According to r2SCAN, a neutral Te monovacancy (VTe) (site 1 of 3) in monoclinic Cd2Zn4S3Te3 [Cm, monoclinic] (36-atom host supercell, chemical potentials taken from the elemental phases) has a formation enthalpy of 2.77 eV.